Crystal	Space group	Theory	Remark	Formation enthalpy [eV atom⁻¹]
ordered Sn0.5Ge0.5O2	I-4m2	RPA@r2SCAN	-	-1.76
CoSnH6	R-3	PBEsol	-	0.19
Pb3SnS4	Pm-3m	PBEsol	-	-0.52
Ti5Nb4Al	P4/mmm	PET-OMAD-S (machine-learned potential)	-	-0.05
Fe9Al2In	P-3m1	PET-OMat-S (machine-learned potential)	-	-0.06
SrPtBr6	R-3	MS0	-	-1.08
ZrZn2Sb	I-4m2	PBEsol	-	-0.36
Ta2WVTe8	P3m1	r2SCAN+rVV10	-	-0.31
K2MnFeC6N6	Fm-3m	vdW-DF-cx	doubtful: it includes the strain energy of another functional's geometry	-0.11
Rb2OsRuF12	C2	PBEsol	doubtful: a missing or small moment may come from starting with too little spin, or none	-2.01
SrCa2Tl4O9	R32	r2SCAN	-	-1.62
SrPtZn4	P-6m2	HSE06	doubtful: it includes the strain energy of another functional's geometry	-0.42
Pb3CdSe4	P4/mmm	r2SCAN	-	-0.64
Cs2PbCl5Br	I4mm	PET-MAD-S 1.6 (machine-learned potential)	-	-1.60
Hg7S2Se2Te3	R3m	PBEsol+D3(BJ)	doubtful: it includes the strain energy of another functional's geometry	-0.10
Cd2Hg2SeTe3	P1	TM	doubtful: it includes the strain energy of another functional's geometry	-0.21